First-principles data

a-InGaZnO₄ obtained at a quenching rate of 3 K ps⁻¹, Zn atom (neighbours O at 1.98, 2.00, 2.01 and 2.09 Å; H at 1.81 Å; nearest metal Zn at 2.78 Å; 1.81 Å from the defect) at interstitial H (charge 0; as H on metal; nearest metals Zn at 1.8 Å, Zn at 1.9 Å, In at 2.5 Å, Ga at 2.8 Å and Zn at 3.4 Å) | HSE06 on r2SCAN geometries (remark: a learned potential made the glass; the structure isn't a minimum in HSE06; this form is never the stable one in HSE06) | s-channel spin population in the atom's projector augmented-wave sphere: -0.009 electrons | p spin population ρp inside the atom's PAW sphere: 0.001 electrons | d spin density integrated over the atom's PAW sphere: 0.062 electrons